Simulation summary

PBE run on TiSiC2 (P63mc) (remark: doubtful: it includes the strain energy of another functional's geometry) finished: E_form = -0.1 eV/atom
PBE run on GeSi₅N₈ (No. 82), neutral silicon monovacancy (VSi) (site 2 of 2), supercell size: 28 atoms, reference: pure elements (remark: doubtful: it includes the strain energy of another functional's geometry) finished: defect formation energy = 9.8 eV
PBE run on cesium tetrabromopalladate (No. 123) finished: crystal density = 3.662 g/cm³, mean distance to the closest neighbouring atom = 2.845 angstrom, a-axis length = 7.943 angstrom, c lattice constant = 4.972 angstrom, Cs–neighbour distance averaged over the 8 closest atoms = 3.765 angstrom
PBEsol run on Si₅Ge₂Sn₃ (No. 8) finished: average volume per atom = 24 Å^3/atom
HSE03 run on indium monoarsenide, (110) thin film, thickness ≈ 9 Å finished: calculated band gap E_g = 1.4 eV
PBEsol run on Pt₂Si₃ (platinum silicide) (No. 194), (0001) surface, 12.0 Å slab finished: mean distance to the closest neighbouring atom = 2.426 angstrom, z_max − z_min of the slab's atomic positions = 9.981 angstrom, shortest interatomic distance d_min = 2.345 angstrom
MACE-MPA-0 (machine-learned potential) run on RuCoSi₂ (ruthenium cobalt silicide) (No. 4) (remark: without LO-TO splitting) finished: highest phonon wavenumber at q = 0 (without LO–TO splitting) = 431 cm⁻¹
LDA run on VTaNbC₃ (vanadium tantalum niobium carbide) (No. 44), (010) surface, 6.6 Å slab finished: vacuum work function = 3.9 eV
HSE06 run on As₄S₃Se₃, neutral sulfur monovacancy (VS) (site 2 of 3) in a sheet, 30-atom host supercell (remark: doubtful) finished: E_vac − E_CBM = 4.2 eV
r2SCAN run on SnGeSi (No. 44), (100) surface, hydrogen-terminated film, 8.2 Å thick finished: E_vac − E_VBM = 4.6 eV
SCAN run on ScTaGa₂Si₂ (scandium tantalum gallium silicide) (No. 5) finished: D(E) averaged from about 0.4 eV below to about 0.4 eV above E_F = 0.586 states/eV per atom
LDA run on WNbS₂Se₂ (No. 156) (remark: doubtful) finished: D(E) averaged from about 0.4 eV below to about 0.4 eV above E_F = 0.389 states/eV per atom
HSE06 run on potassium metaniobate (No. 6), hafnium replacing niobium (HfNb), 1-in-6 doping, with +2.25% equibiaxial strain parallel to (001) (remark: doubtful) finished: total spin moment m_s of the cell = 0.496 Bohr magnetons, largest single-site spin moment (m_max) = 0.062 Bohr magnetons
PBE+D3(BJ) run on alpha-tin(II) oxide, two-dimensional structure, 2 ML finished: mean distance to the closest neighbouring atom = 2.244 angstrom, height difference Δz between the highest and lowest atoms = 7.167 angstrom, average spacing between adjacent layers = 4.817 angstrom
PBEsol run on luzonite-type Ga₃InP₄, cobalt replacing gallium (CoGa), sublattice concentration 1/12 (remark: doubtful) finished: substitution energy = 1.6 eV
r2SCAN run on Pa-Ir compound PaIr₃ (No. 123), neutral protactinium antisite on the iridium site (PaIr) (site 2 of 2), 32-atom supercell at +2.4% equibiaxial strain parallel to (001), Ir-rich growth conditions (remark: doubtful: it includes the strain energy of another functional's geometry) finished: defect formation energy = 5.3 eV